Computed values

Calculations on the reaction [C5H13O2Si]* + MoCl5 → Cl* + [C5H13O2Si]MoCl4* at a full inhibitor layer of trimethoxy(propyl)silane (bound by Si(nPr)(OMe)3 + H* → SiC5H13O2* + CH4O; 2.5 per nm²) on amorphous HfO2 with 6.7 OH per nm² (1.19 nm² cell) with rev-vdW-DF2//r²SCAN+rVV10 (remark: not checked against measurements; an unconfirmed saddle; one patch of a glass that a learned potential made) yield an apparent barrier (transition state vs. separated reactants) of 0.77 eV and a ΔE‡ (from the adsorbed state) of 1.36 eV.